Calculated properties

Calculations on the O_{As} defect in AlAs8Ga7 (F-43m, cubic) (an ordered alloy, on the 16e site with 1 Al + 3 Ga neighbours at a mean 2.45 Å, with the pure elements as reservoirs) with HSE06 hybrid DFT (remark: not checked against measurements) yield a formation energy ΔEf with the Fermi level at the center of the bandgap of -0.68 eV, a stable charge state q at midgap EF of 1 e, a formation energy at the VBM for charge state +1 of -1.42 eV and a formation energy at the VBM for charge state -1 of 0.51 eV. With r2SCAN with HSE06 band edges, we obtain for the Nb_{Pb} defect in PZO (PbZrO3) (Pbam, orthorhombic) (on the 4h site with 8 O neighbours at a mean 2.73 Å, with the pure elements as reservoirs) (remark: not checked against measurements) a formation energy ΔEf with the Fermi level at the center of the bandgap of -2.66 eV and a stable charge state q at midgap EF of 3 e. Calculations on the Au_{Bi} defect in rhombohedral bismuth(III) selenide (with the pure elements as reservoirs) with rev-vdW-DF2 with HSE06 band edges (remark: not checked against measurements) yield a formation energy ΔEf with the Fermi level at the center of the bandgap of 1.87 eV and a stable charge state q at midgap EF of -2 e. Calculations on the B_{i} defect in Al8As7Sb (F-43m, cubic) (an ordered alloy, with the pure elements as reservoirs) with rev-vdW-DF2 with HSE06 band edges (remark: a lower state may be missing; not checked against measurements) yield a formation energy ΔEf with the Fermi level at the center of the bandgap of 3.35 eV and a stable charge state q at midgap EF of 1 e.